Computed values

HSE06 gives the Cu_Ni defect in NiHf2 [I4/mcm] (Cu doping level: 12.5%) (remark: doubtful: the average over energy may be far from the value at the Fermi level itself, and can even change the other way) a density of states within about 0.4 eV of the Fermi level of 0.639 states/eV per atom.
SCAN gives GaInHf6N [F-43m] a density of states within about 0.4 eV of the Fermi level of 0.722 states/eV per atom and an energy of mixing from Hf6In2N and Hf6Ga2N in the Fm-3m structure of 8.342 meV/atom.